{"compound": "hydrogen-passivated Si(100)-2×1 surface with a single H on every dimer atom", "system": "Mo atom (bonded to O and 4 Cl) of intact adsorbed MoOCl4, at a coverage of 0.85/nm²", "method": "r2SCAN on r2SCAN+rVV10 geometries", "remark": "partly dissociated, with a bond stretched by over 18%; at best metastable, as a reacted form is lower; a bond of the surface opens; less sure, as electrons probably drifted into a level that the hole pulls down", "Bader charge on core-ionised Mo, counting the hole's positive charge [e]": 1.69, "μ_spin(Mo) with the core hole [μ_B]": 1.41, "number of electrons gained by the adsorbate on core-hole formation from Bader analysis, which overestimates the charge transfer": 0.35}
{"compound": "adsorbate-free Mo(110)", "system": "surface Mo atom (bonded to 10 Mo, and to Hf of the adsorbate; 0.1 Å below the adsorbate-free surface's top heavy atom) beside intact adsorbed Hf(OEt)4, at a coverage of 0.65/nm²", "method": "r2SCAN on r2SCAN+rVV10 geometries", "atoms-in-molecules (AIM) charge on Mo in the ground state [e]": -0.32, "Bader charge on core-ionised Mo, counting the hole's positive charge [e]": -0.78}
{"compound": "a-SiO2 between two Mo(110) contacts (1.8 extra O/nm²)", "system": "Mo atom (bonded to 1 O at 2.38 Å, 1 B at 2.44 Å and 9 Mo at 2.61 to 3.19 Å; bonded to the added B; in the electrode's outer plane) at interstitial B (1.7 Å into the amorphous SiO2 from the electrode's outer plane) in a stack", "method": "r2SCAN", "remark": "one small model of the interface; the stack has a lower, rebuilt form; includes a wider rearrangement of the stack", "molybdenum net charge from Bader partitioning of the ground-state density [e]": 0.24}
{"compound": "molybdenite (molybdenum(IV) sulfide)", "space_group": "P63/mmc", "system": "(Re_Mo–V_S) defect complex, 2H, expt. lattice, +1 charge state", "method": "r2SCAN", "Bader partial charge q on one molybdenum atom lying 4.0 Å from the defect center [e]": 1.25, "Bader partial charge q on one molybdenum atom lying 4.1 Å from the defect center [e]": 1.25}
{"compound": "an extra Mo atom in amorphous Na2Si2O5", "system": "charge +1, mean over cells' lowest sites", "method": "r2SCAN", "remark": "a learned potential made the glass", "Bader charge of Mo [e]": 1.43, "spin moment of the whole cell (N↑ − N↓) [μ_B]": 3}
{"compound": "hydroxylated bixbyite Y2O3(111) substrate with 3.1 × 10¹⁴ bridging OH groups/cm²", "system": "Mo atom (in ClMoO2; bonded to 2 O and Cl, and to 2 O of the surface) of reacted MoO2Cl2 (split into ClMoO2 (on O and Y) and Cl (on Y)), at a coverage of 0.52/nm²", "method": "r2SCAN on r2SCAN+rVV10 geometries", "remark": "other products may be lower", "atoms-in-molecules (AIM) charge on Mo in the ground state [e]": 2.60}